Calculated properties

1. cubic YbB6 (ytterbium hexaboride) (space group Pm-3m): DFT-r2SCAN density 5.69 g/cm³, cohesive energy 6.09 eV/atom, states at Fermi level 0.246 per eV per atom; vs observed: density 5.53 g/cm³ (300 K, X-ray)
2. tetragonal ZrUC2 (space group I4_1/amd): DFT-r2SCAN formation energy -0.6 eV per atom
3. LuY4Co4Al3 (space group Pmc21): DFT-r2SCAN shear modulus 36 GPa, Young's modulus 93 GPa
4. trigonal Ta6CN2 (space group P-31m), (20-21) face: DFT-PBEsol work function 3.7 eV
5. monoclinic Zr3LaN5 (space group P2/m): DFT-r2SCAN density 5.87 g/cm³, energy above competing phases 151 meV/atom, cohesive energy 6.67 eV/atom
6. hexagonal Zr3Sc4RbN8 (space group P6_3/mmc): DFT-r2SCAN density 5.32 g/cm³, energy above competing phases 18 meV/atom, cohesive energy 6.41 eV/atom, states at Fermi level 0.08 per eV per atom
7. Mg2VB5 (space group R-3m): DFT-r2SCAN volume 10 Å³ per atom
8. Nb3Se8Br4 (space group P-1): r2SCAN+rVV10 formation energy -0.8 eV per atom
9. BaSc2Hf4Se12 (space group P-31m), element: Se: r2SCAN+rVV10 energy of a vacancy of Se in a face 4.16 eV
10. orthorhombic BiGa4AgRh2Ni3 (space group Cmcm): DFT-r2SCAN volume 15 Å³ per atom
11. monoclinic V5S6 (space group C2/m): DFT-r2SCAN volume 16 Å³ per atom
12. orthorhombic MgCu2SiSe3S (space group Pmn2_1): a search for surface states (r2SCAN+rVV10) calculated part of the gap that surface states fill 0.00 eV, calculated reach of filled surface states into the gap 0.00 eV, calculated reach of empty surface states into the gap 0.00 eV